Computed values

Crystal & Space group & System & Theory & Remark & Yttrium 3d core-electron binding energy minus its value at the same site in the defect-free lattice [eV] & Y 3d core-level binding energy shift relative to the average over Y sites in the perfect crystal [eV] \\
\hline
cubic Y2O3 & Ia-3 & Si on Y's site next to interstitial O, charge +1, on the Y site with 6 O at 2.25 to 2.33 Å, atom: Y with 7 O at 2.23 to 2.62 Å, 2.6 Å from the defect & HSE06 ΔSCF on r2SCAN geometries & such values missed their lab check, which had only other elements & 0.40 & 0.37 \\